α-cristobalite SiO2(101) terminated by 4.9 non-geminal single silanol groups per nm², reaction O-Si(nPr)(OMe)2* + H → O-Si(nPr)(OMe)* + MeOH (ligand's removal by a hydrogen atom; following O-H* + Si(nPr)(OMe)3 → O-Si(nPr)(OMe)2* + MeOH; the grafted Si is bonded to one O of the surface), A = 1.63 nm² per surface cell
functional: transition-state theory on ωB97M-V//r2SCAN+rVV10
remark: not checked against measurements
log10 r (r in s⁻¹ per free site), from the gas phase at 1 Torr and 100 °C: -16.7
log10 r (r in s⁻¹ per free site), from the gas phase at 1 Torr and 200 °C: -12.1
log10 r (r in s⁻¹ per free site), from the gas phase at 1 Torr and 300 °C: -9.1
log10 r (r in s⁻¹ per free site), from the gas phase at 1 Torr and 400 °C: -7.0

Si(100)-(2×1), with one H on each dimer atom, etch step (*O)(*Si)(*SiH)SiF + HF(g) → (*O)(*Si)SiF2 + *SiH2 (HF breaking the Si-Si dimer bond; O inserted in one of its back bonds), 1.18 nm² cell
functional: transition-state theory on rev-vdW-DF2//r2SCAN+rVV10
remark: r2SCAN+rVV10 missed its lab check on barriers
log10 r (r in s⁻¹ per free site) from the gas phase at 1 Torr, 25 °C: -14.5
log10 r (r in s⁻¹ per free site) from the gas phase at 1 Torr, 250 °C: -6.9
log10 r (r in s⁻¹ per free site) from the gas phase at 1 Torr, 600 °C: -2.8
log10 k (k in s⁻¹) at 25 °C, starting from the adsorbed state: -10.0
log10 k (k in s⁻¹) at 250 °C, starting from the adsorbed state: -0.4
log10 k (k in s⁻¹) at 600 °C, starting from the adsorbed state: 4.7